When Rb2NaRhCl6 (P-3m1) is calculated with GGA-PBEsol (remark: doubtful), the electron effective mass is 1.37 electron masses.